Computed values

Task: estimate the MACE-MPA-0+D3(BJ) (machine-learned potential) result for In6P3As2Sb (P3m1, no. 156) (-0.5% (0001) biaxial strain).
Answer: energy relative to the unstrained cell 0.484 meV/atom and mean in-plane stress, positive in tension -0.558 GPa

Q: What does rVV10 give for ordered SnGeTe2.25S0.75 (P1, no. 1) (-4.5% strain along the [100] axis, no transverse cell relaxation)?
A: The energy relative to the unstrained cell is 10.86 meV/atom and the uniaxial stress, positive in tension is -2.565 GPa.

Task: estimate the GGA-PBEsol result for ordered Hg0.5Zn0.5S0.5Se0.5 (P3m1, no. 156) (-3.6% biaxial (10-10) strain at constant perpendicular cell length).
Answer: energy relative to the unstrained cell 27.74 meV/atom and mean in-plane stress, positive in tension -4.503 GPa

Q: What does MACE-MPA-0 (machine-learned potential) give for KHg (P-1, no. 2) (+3% (001) biaxial strain)?
A: The energy relative to the unstrained cell is 3.047 meV/atom and the mean in-plane stress, positive in tension is 0.387 GPa.

Q: What does DFT-LDA give for LaAgOS (lanthanum silver oxysulfide) (P3m1, no. 156) (+3.6% [1-100] uniaxial strain)?
A: The energy relative to the unstrained cell is 3.107 meV/atom and the uniaxial stress, positive in tension is 1.761 GPa.

Task: estimate the GGA-PBEsol result for SnGeSi4 (Imm2, no. 44) (-2.25% biaxial (001) strain at constant perpendicular cell length).
Answer: energy relative to the unstrained cell 13.75 meV/atom and mean in-plane stress, positive in tension -4.485 GPa

Task: estimate the PET-OMAD-S (machine-learned potential) result for an ultrathin sheet of ordered NbSe0.5Te1.5 (uniaxial strain of +0.8% parallel to the shortest primitive vector).
Answer: energy relative to the unstrained cell 0.513 meV/atom and uniaxial stress, positive in tension 0.431 N/m

Task: estimate the PET-OMat-S (machine-learned potential) result for ordered Sn0.75Ge0.25O2 (Pmmm, no. 47) (applied [001]–[010] shear of +1.5%).
Answer: energy relative to the unstrained cell 0.263 meV/atom and shear stress 0.542 GPa

Task: estimate the GGA-PBEsol result for 4H hexagonal metallic silver (+1.2% (0001) biaxial strain) (remark: doubtful).
Answer: energy relative to the unstrained cell 2.469 meV/atom

Q: What does GGA-PBEsol give for CaBrCl (P2/m) (-1.2% biaxial strain in the (001) plane)?
A: The energy relative to the unstrained cell is -0.063 meV/atom and the mean in-plane stress, positive in tension is -0.168 GPa.

Task: estimate the PET-OMat-S (machine-learned potential) result for TaWNi6 (P-6m2, no. 187) (-2.4% (0001) biaxial strain).
Answer: energy relative to the unstrained cell 22.23 meV/atom and mean in-plane stress, positive in tension -12.88 GPa

Q: What does GGA-PBEsol give for Cs2RbInF6 (Fm-3m, no. 225) (-4.5% [111] uniaxial strain)?
A: The energy relative to the unstrained cell is 2.928 meV/atom and the uniaxial stress, positive in tension is -1.090 GPa.

Q: What does PET-MAD-S 1.6+D3(BJ) (machine-learned potential) give for InGa6As7 (R3m, no. 160) (+1.6% (11-20) biaxial strain)?
A: The energy relative to the unstrained cell is 5.129 meV/atom and the mean in-plane stress, positive in tension is 2.141 GPa.

Task: estimate the AM05 result for cubic perovskite barium zirconium oxide (+3% biaxial (001) strain at constant perpendicular cell length).
Answer: energy relative to the unstrained cell 29.61 meV/atom and mean in-plane stress, positive in tension 9.941 GPa

Task: estimate the PET-MAD-S 1.6 (machine-learned potential) result for GeSiO4 (C2) (+1.5% uniaxial strain along [100]).
Answer: energy relative to the unstrained cell 0.704 meV/atom and uniaxial stress, positive in tension 0.987 GPa

Task: estimate the MACE-MPA-0 (machine-learned potential) result for BaSnZr2O6 (Pmm2, no. 25) (-2.4% (010) biaxial strain).
Answer: energy relative to the unstrained cell 14.84 meV/atom and mean in-plane stress, positive in tension -6.780 GPa